Computed values

With DFT (r2SCAN), we obtain for cubic TiTc3 intermetallic [Fm-3m, No. 225] an incompressibility of 269 GPa.